Computed values

S at the Σ7 (321)[-111] symmetric tilt grain boundary in fcc Rh, one solute atom per 0.81 nm² | PBEsol (remark: only its sign in r2SCAN was checked against measurements; a lower, rearranged form isn't counted) | Rice-Wang change in work of separation per solute atom, solute left in its as-cleaved position (negative if embrittling): -1.91 eV
P at the (11-23)[1-100] symmetric tilt grain boundary in hcp Ru, one solute atom per 0.83 nm² | RPBE (remark: only its sign in r2SCAN was checked against measurements) | ΔW$_{sep}$ per solute atom (Rice-Wang), solute at the most stable site of either fracture surface, negative for embrittlement: -1.51 eV
Mn at the bcc Mo Σ9 (114)[1$\bar{1}$0] symmetric tilt GB, one impurity atom per 0.84 nm² | PBEsol (remark: only its sign in r2SCAN was checked against measurements) | ΔW$_{sep}$ per solute atom (Rice-Wang), solute at the most stable site of either fracture surface, negative for embrittlement: 0.46 eV
Bi at the coincidence-site interface formed by joining Cu(111) to Ru(0001), 1 solute per 0.72 nm², 13:12 surface unit cell match, twist angle 16.1°, Ru strain -2.7% and -2.7% | PBEsol (remark: the same calculation in r2SCAN missed its lab check; an idealized interface, with no sites tried inside the Ru; the conductor would break within itself first) | ΔW$_{sep}$ per solute atom (Rice-Wang), solute on the Cu fracture surface, negative for embrittlement: -2.21 eV